Simulation summary

We ran HSE06-D3(BJ)//r2SCAN+rVV10 with a ωB97M-V cluster correction on the etch step (*N)2(*NH)SiF + Cl(g) → (*N)2SiClF + *NH• (Cl• breaking the Si-N back bond (to *NH), from the Si side) on β-Si3N4(0001) with 6.0 F and 6.0 NH per nm² (1.50 nm² cell) (remark: not checked against measurements; other bonds change too; without the halogen atom's spin-orbit coupling) and found that its energy of reaction, separated reactants to product is 3.85 eV.
We ran r2SCAN+rVV10 with HSE06 band edges on interstitial Fe in rhombohedral Sb2Te3 (R-3m) (with the pure elements as reservoirs) (remark: an unsure finite-size correction; a lower state may be missing; not checked against measurements) and found that its defect formation enthalpy with the Fermi energy at midgap is 1.39 eV and its energetically most favorable charge state, Fermi level halfway between VBM and CBM is 1 e.
When Y on Zr's site in monoclinic ZrO2 (P21/c) (charge +1, spin 1, about C1 symmetry, nucleus: O with 2 Zr at 2.01 to 2.14 Å and 1 Y at 2.17 Å, 2.83 Å from the atom with the most spin) is calculated with HSE06 (remark: a lower, rearranged state exists), the p-orbital spin population in the atom's PAW sphere is 0.033 electrons.
When Y-substituted wurtzite ZnO (cation-site fraction 8.33%) with compensating cation vacancies (cation-site fraction 4.17%) (no applied stress, one quasirandom Zn$_{42}$Y$_4$O$_{48}$ supercell, single-domain homogeneous reversal by way of the h-BN-type structure) is calculated with r2SCAN+rVV10, the switched charge density along c divided by two (P$_s$) is 85.9 μC cm⁻², the mean anion–cation relative displacement is 1.272 Å and the path-averaged effective charge of an anion is -2.00 e.
We ran harmonic transition-state theory on rev-vdW-DF2 on CH$_3$CH$_2$I* dissociation to C$_2$H$_5$* + I* on PF$_3$/Rh(111) with 3.0 PF$_3$ species/nm² (in-plane cell area 1.01 nm²) (remark: this method missed its lab check on clean surfaces' barriers) and found that its log10 k$_{fwd}$ (s⁻¹) at 200 °C is 7.0, its log10 k$_{fwd}$ (s⁻¹) at 300 °C is 8.0, its log10 k$_{fwd}$ (s⁻¹) at 400 °C is 8.7 and its log10 of the backward rate constant in site⁻¹ s⁻¹ at 300 °C and unit coverages is -2.8.
We ran HSE06 on r2SCAN geometries on SrTiO$_3$ in the cubic Pm-3m structure with 6.25% of the Ti atoms replaced by Ta (1.0×10²¹ cm⁻³) (periodic neutral impurities, r2SCAN lattice of the undoped host, spin-orbit coupling neglected) (remark: not checked against measurements; forms that distort the whole host were lower) and found that its Fermi energy measured from the bottom of the conduction band for rigid filling of the undoped host bands with as many electrons is 0.167 eV and its density of states at the Fermi energy for a rigid-band model of the pristine host with equal electron density is 1.1e+22 per eV per cm³.
We ran r²SCAN on wurtzite-type AlN with zinc substituted on 16.7% and hafnium on 16.7% of the cation sites ((0001) film, equibiaxial strain -2%, one SQS realization (Al$_{32}$Zn$_8$Hf$_8$N$_{48}$), lowest unconstrained path found for polarization switching in 48 f.u.) (remark: not checked against measurements) and found that its polarisation switching barrier is 69.6 meV per formula unit.
When the recoil ejection of Cl from the surface of α-quartz SiO$_2$(0001), bare surface closed by siloxane (Si–O–Si) bridges, with HCl added at 0.7 per nm² (single trajectory, topmost Cl bonded to 1 surface Si atom and given 6.191 eV of kinetic energy along the outward normal, 1.44 nm² supercell, T = 0 K) is calculated with r2SCAN molecular dynamics, the m(Cl) within the atomic spheres at t = 10.3 fs is 0.00 μB, the m(Cl) within the atomic spheres at t = 20.8 fs is 0.00 μB, the m(Cl) within the atomic spheres at t = 34.3 fs is 0.00 μB, the m(Cl) within the atomic spheres at t = 52.3 fs is 0.48 μB, the m(Cl) within the atomic spheres at t = 76.3 fs is 0.53 μB and the m(Cl) within the atomic spheres at t = 104.8 fs is 0.62 μB.
When Si-site P complexed with a Si-site vacancy in 4H-silicon carbide (P6$_3$mc) (4H polytype, charge -1, Cs symmetry, local vibrational mode: the highest of 2, mainly a stretch of C-P) is calculated with RPBE at r2SCAN's lattice, the harmonic vibrational frequency is 1009 cm-1.
We ran HSE06 on r2SCAN+rVV10 geometries on Pca2₁ HfO$_2$ with 6.25% Sr on cation sites, compensated by vacancies on 3.12% of O sites ((001) thin film, in-plane biaxial strain -2%, one Hf$_{30}$Sr$_2$O$_{62}$ quasirandom supercell, homogeneous ferroelectric switching with the path passing through the tetragonal polymorph) (remark: not checked against measurements; the tetragonal structure is distorted) and found that its polarisation switching barrier is 70.9 meV per formula unit.
We ran r2SCAN+rVV10 on rescaled rev-vdW-DF2 geometries on inward diffusion of B at the Si/Ti-terminated C54-TiSi2(131) surface (axes a < b < c, 1.4 B atoms/nm², from its most stable site on the surface to that up to 2.15 Å deep) (remark: not checked against measurements; a lower minimum on the outer side makes the barrier from there higher; the saddle leads to a state with a displaced host atom) and found that its zero-point-exclusive overall barrier height is 0.49 eV.
When the gas-phase protolysis SiI(CH3)3 + HI → SiI2(CH3)2 + CH4 is calculated with transition-state theory with Eckart tunneling on CCSD(T)//ωB97X-D3(BJ) (remark: the same calculation in ωB97M-V missed its lab check on rates; its basis overbinds saddles with such heavy atoms, so the barrier is probably too low), the log₁₀[k$_∞$(100 °C)/(cm³ molec⁻¹ s⁻¹)] is -36.2, the log₁₀[k$_∞$(200 °C)/(cm³ molec⁻¹ s⁻¹)] is -31.4, the log₁₀[k$_∞$(300 °C)/(cm³ molec⁻¹ s⁻¹)] is -28.3 and the log₁₀[k$_∞$(400 °C)/(cm³ molec⁻¹ s⁻¹)] is -26.1.